First-principles data

When an α-In2Se3-type monolayer of Al2SSe2 (Se-Al-S-Al-Se from the bottom) (in a form with both metals fourfold, on the polar form's lattice) is calculated with r²SCAN (remark: not checked against measurements), the energy relative to the polar form is 204.20 meV per 5-atom cell. When an α-In2Se3-type monolayer of Ga2Se2Te (Se-Ga-Te-Ga-Se from the bottom) (in a form that is polar, but stacked as AbBaC, on its own relaxed lattice) is calculated with r2SCAN+rVV10 (remark: not checked against measurements; rough, as the gap is nearly or fully closed; the gap closes away from the polar form, so it's sensitive to the k-mesh; the polar form is unstable), the energy relative to the polar form is -1.17 meV per 5-atom cell.